Calculated properties

Ni3Fe3Nb2O12 in P1 by r²SCAN → magnetic moment 0.40 Bohr magnetons per atom
Cu2ZnSiTe4 in I-4 by r2SCANh → magnetic moment 0.00 Bohr magnetons per atom
rhombohedral Fe₆Co₇ in R3̄m, rhombohedral by PBE → magnetic moment 2.13 Bohr magnetons per atom
orthorhombic manganese tetraboride in Immm, orthorhombic by r²SCAN → magnetic moment 0.00 Bohr magnetons per atom
monoclinic Rb₄P₂O₇ in Cm, monoclinic by r²SCAN → magnetic moment 0.00 Bohr magnetons per atom
monoclinic Li₂Co₃O₆ in C2/m, monoclinic by r2SCAN+U → magnetic moment 0.00 Bohr magnetons per atom
CsAlSeS in C2/c by HSE06 → magnetic moment 0.00 Bohr magnetons per atom
orthorhombic Rb₃Au₂Cl in Cmcm, orthorhombic by r2SCAN+rVV10 → magnetic moment 0.00 Bohr magnetons per atom
trigonal LiSiON in P3m1, trigonal by r²SCAN → magnetic moment 0.00 Bohr magnetons per atom
monoclinic KTl₂VO₄ in P2₁/m, monoclinic by r2SCAN+rVV10 → magnetic moment 0.00 Bohr magnetons per atom
Cs2La(N3)Te2 in P-3m1 by r²SCAN → magnetic moment 0.00 Bohr magnetons per atom
TiMnFe2Sb2 in P-4m2 by PBE → magnetic moment 0.17 Bohr magnetons per atom
rhombohedral Ba₂BiAt in R3̄m, rhombohedral by r2SCAN+rVV10 → magnetic moment 0.00 Bohr magnetons per atom
monoclinic Cs₂CuAlBr₆ in C2, monoclinic by PBE → magnetic moment 0.00 Bohr magnetons per atom
rhombohedral V₂FeB₇ in R3̄m, rhombohedral by r²SCAN → magnetic moment 0.00 Bohr magnetons per atom
tetragonal CaIr₂As₂ in P4/nmm, tetragonal by r2SCAN+rVV10 → magnetic moment 0.00 Bohr magnetons per atom
trigonal ScTa₄C₃F in P3̄m1, trigonal by r2SCAN+D4 → magnetic moment 0.00 Bohr magnetons per atom
orthorhombic NaCaMnO₄ in Fdd2, orthorhombic by r²SCAN (remark: the magnetic order is undecided) → magnetic moment 0.29 Bohr magnetons per atom
orthorhombic bismuth selenide iodide in Pnma, orthorhombic by r2SCAN+D4 → magnetic moment 0.00 Bohr magnetons per atom
orthorhombic CaAu in Cmcm, orthorhombic by r²SCAN → magnetic moment 0.00 Bohr magnetons per atom
Li2Si2Se5 in P21 by r2SCAN+rVV10 → magnetic moment 0.00 Bohr magnetons per atom
monoclinic U₃P₃S in C2, monoclinic by r²SCAN → magnetic moment 1.00 Bohr magnetons per atom
cubic LiHfPtAl in F4̄3m, cubic by PBE → magnetic moment 0.00 Bohr magnetons per atom
tetragonal MgMnGe in P4/nmm, tetragonal by r2SCAN+rVV10 → magnetic moment 0.00 Bohr magnetons per atom
rhombohedral palladium(IV) fluoride in R3, rhombohedral by r²SCAN → magnetic moment 0.00 Bohr magnetons per atom
monoclinic RbMnHfF₇ in Cm, monoclinic by r2SCAN+U → magnetic moment 0.00 Bohr magnetons per atom
GdCu3S3 in P-31m by PBE → magnetic moment 0.00 Bohr magnetons per atom
Li5BiS4 in R-3m by r²SCAN → magnetic moment 0.00 Bohr magnetons per atom
cubic Rb₂ScGaF₆ in Fm3̄m, cubic by r²SCAN → magnetic moment 0.00 Bohr magnetons per atom
monoclinic Li₂BaZnSbAs in C2/m, monoclinic by PBE → magnetic moment 0.00 Bohr magnetons per atom
hexagonal TiFeP in P6̄2m, hexagonal by r²SCAN → magnetic moment 0.00 Bohr magnetons per atom
trigonal MgBi in P3̄m1, trigonal by r2SCAN+rVV10 → magnetic moment 0.00 Bohr magnetons per atom